* the gas-phase ion-pair formation e⁻ + P(NMe2) → P⁻ + NMe2⁺ + e⁻: PBE0-D3(BJ)//ωB97X-D3(BJ) (remark: not checked against measurements; a ground state's spin is unsure; the ion is taken intact, though it has a lower isomer) thermochemical threshold at 0 K 10.73 eV
* gas-phase DEA channel In(CF₃) + e⁻ → In⁻ + CF₃: CCSD(T)//ωB97X-D3(BJ) (remark: not checked against measurements; an atom's spin-orbit lowering may be too small) thermochemical threshold at 0 K 2.17 eV
* gas-phase ion-pair formation e⁻ + SeCl(NMe2) → Se(NMe2)⁺ + Cl⁻ + e⁻: r²SCAN-D4//ωB97X-D3(BJ) (remark: not checked against measurements) thermochemical threshold at 0 K 6.78 eV
* SiO⁻ + Br dissociation channel of electron attachment to an isolated SiOBr molecule: CCSD(T)//ωB97X-D3(BJ) (remark: not checked against measurements) thermochemical threshold at 0 K 1.03 eV
* gas-phase dissociative ionization e⁻ + HfCpBr3 → HfCpBr2⁺ + Br + 2 e⁻: ωB97M-V//ωB97X-D3(BJ) (remark: not checked against measurements) thermochemical threshold at 0 K 10.95 eV
* gas-phase dissociative electron attachment e⁻ + n-Si4H10 → SiH3SiHSiH2SiH3 + H⁻, parent molecule: tetrasilane: B2GP-PLYP-D3(BJ)//ωB97X-D3(BJ) (remark: not checked against measurements) thermochemical threshold at 0 K 3.04 eV
* PCl(SH)⁻ + Cl dissociation channel of electron attachment to an isolated PCl₂(SH) molecule: B2GP-PLYP-D3(BJ)//ωB97X-D3(BJ) (remark: not checked against measurements) thermochemical threshold at 0 K 1.48 eV
* the gas-phase ion-pair formation e⁻ + Mo(C4H6)(CO)4 → Mo(C4H6)(CO)3⁻ + CO⁺ + e⁻, ligand: butadiene: r²SCAN-D4//ωB97X-D3(BJ) (remark: not checked against measurements) thermochemical threshold at 0 K 13.47 eV
* gas-phase DEA channel NSi₂H₆ + e⁻ → SiH₃N⁻ + SiH₃, parent molecule: disilylaminyl radical: B2GP-PLYP-D3(BJ)//ωB97X-D3(BJ) (remark: not checked against measurements) thermochemical threshold at 0 K 2.49 eV
* the gas-phase dissociative electron attachment e⁻ + Zr(O)H2 → ZrH2 + O⁻: PBE0-D3(BJ)//ωB97X-D3(BJ) (remark: not checked against measurements) thermochemical threshold at 0 K 6.31 eV
* electron-impact dissociative attachment of BBr₂ gas forming BBr and Br⁻: CCSD(T)//ωB97X-D3(BJ) (remark: not checked against measurements) thermochemical threshold at 0 K -0.64 eV
* the gas-phase ion-pair formation e⁻ + CuCp(C2H4) → CuCp⁻ + C2H4⁺ + e⁻: r²SCAN-D4//ωB97X-D3(BJ) (remark: not checked against measurements; a structure keeps a stray imaginary mode) thermochemical threshold at 0 K 11.34 eV